Simulation summary

* diamond-cubic Ge, As on a lattice site adjacent to a monovacancy, net magnetization 1 μB (q = 0), 0 μB (q = -1): DFT-HSE06 (remark: the spin is unsure; other motions may carry the capture; depends on the cell's size; such barriers missed their lab check, and real ones can be far lower) Marcus barrier for electron capture in charge state 0 0.65 eV